DFT results

* alpha-Al2O3 (R-3c), As on O's site, net spin 1 μB at charge +4 and 0 μB at charge +3: HISS (remark: it has rearranged away from the named sites; an unsure charge correction; such values missed their lab check) relaxation energy in charge state +4, from the equilibrium geometry of charge state +3 1.72 eV, Huang–Rhys factor S for relaxation in charge state +4 from the geometry of charge state +3 35, effective phonon energy ħΩ in charge state +4, along the +4/+3 configuration coordinate 42 meV, relaxation energy in charge state +3, from the equilibrium geometry of charge state +4 1.74 eV, Huang–Rhys factor S for relaxation in charge state +3 from the geometry of charge state +4 29, effective phonon energy ħΩ in charge state +3, along the +4/+3 configuration coordinate 52 meV